DFT results

formula & case & theory & remark & isotropic ²⁹Si hyperfine parameter A$_{iso}$ [MHz] & anisotropic ²⁹Si hyperfine constant b (A∥ = a + 2b) [MHz] \\
\hline
silicon & substitutional Au dopant next to interstitial Na (Au$_\text{Si}$–Na$_\text{i}$), charge -1, spin 1/2, about C1 symmetry, nucleus: Si with 4 Si at 2.35 to 2.36 Å, 5.89 Å from the atom with the most spin & DD-PBE0 on HSE06 geometries & the isotropic part lacks core polarization & -20.2 & -3.64 \\